KYb₃F₁₀ (Fm3̄m) by r2SCAN => magnetic moment at the Yb site 0.97 μ_B
HgPuH₂Cl₈ (P1̄) by r2SCAN+rVV10 => magnetic moment at the Pu site 3.85 μ_B